Simulation summary

Q: What does TASK give for N vacancy close to the GaN(1-100)/SiO2 interface (GaN side of interface 2, depth 1.8 Å, 4 Ga first neighbours) (remark: one site in one model; not converged with the cell's size; the same calculation in HSE06 missed its lab check)?
A: The effective correlation energy U for defect charge q = -1 is 1.84 eV and the effective correlation energy U for defect charge q = -2 is -0.39 eV.

Q: What does r2SCAN+rVV10 give for fluorinated rutile SnO2(110), with 4.7 terminal F and 4.7 bridging F per nm², after adsorbing 6.2 HF per nm² (1.29 nm² cell) (remark: a rebuilt layer, which a real surface needn't reach; from a provisional projection; sensitive to the slab's thickness)?
A: The initial-state average ICOHP of the back bonds to Sn left unbroken, for surface O that gains 1 added H neighbours is -4.76 eV and the final-state average ICOHP of the unbroken back bonds to Sn of surface O atoms having 1 added H neighbors is -4.45 eV.

Task: estimate the r2SCAN with HSE06 band edges result for the Mn(i) defect in polar orthorhombic ZrO2 (best-case growth conditions for incorporation, μ_Mn = 0 eV with the elemental standard state as zero) (remark: a lower state may be missing; not checked against measurements).
Answer: E_f(q = -2, EF = E_VBM) 13.25 eV, E_f(q = -3, EF = E_VBM) 18.44 eV and defect formation energy E^f for a mid-gap Fermi level 2.13 eV

Task: estimate the ωB97X-D3(BJ) result for gaseous AlH(NMe3)⁻ (doublet, in loosely held pieces, anion of: hydrido(trimethylamine)aluminium) (remark: more diffuse functions might bind the anion more; the ion is at best metastable).
Answer: minimum Al-H distance 1.697 Å and Al–N separation 4.452 Å